DFT results

[r2SCAN meta-GGA] In₃Al₅O₁₂(100) surface in #230: surface energy = 1.73 J/m²
[r2SCAN+rVV10] Ca₄CoNi₂C₅(201) surface in #12: surface energy = 1.23 J/m²
[r2SCAN+rVV10] Cs₅ReO₆(111̄) surface in #12: surface energy = 0.45 J/m²
[r2SCAN meta-GGA] Pd3B in C2/m, (11-1) surface: surface energy = 1.49 J/m²
[r2SCAN meta-GGA] Ti₄NbCo₅(111) surface in #123: surface energy = 2.52 J/m²
[DFT (PBEsol)] SrAg2Bi2 in P4/nmm, (112) surface: surface energy = 0.51 J/m²
[r2SCAN meta-GGA] InTe₂(011) surface in #63: surface energy = 0.25 J/m²
[r2SCAN+rVV10] HgZnSn₂Sb₄(121) surface in #82: surface energy = 0.55 J/m²
[r2SCAN meta-GGA] Zr₂RuGa₃(001) surface in #6: surface energy = 1.54 J/m²
[r2SCAN meta-GGA] Cu₂ZnSiSe₂S₂(110) surface in #31: surface energy = 0.26 J/m²
[r2SCAN+rVV10] β-GeTe(210) surface (remark: perhaps lowered by a distortion): surface energy = 0.41 J/m²
[r2SCAN+rVV10] Ta₈Ir(301) surface in #139: surface energy = 2.99 J/m²
[r2SCAN meta-GGA] Mg₃MnNi₈(101̄1) surface in #160: surface energy = 1.83 J/m²
[r2SCAN+rVV10] KSc(SO4)2 in C2/m, (001) surface (remark: may be polar): surface energy = 1.21 J/m²
[r2SCAN meta-GGA] Sr2GdBiO6 in P21/c, (010) surface: surface energy = 1.17 J/m²
[r2SCAN+rVV10] TbS₂(111) surface in #129: surface energy = 0.69 J/m²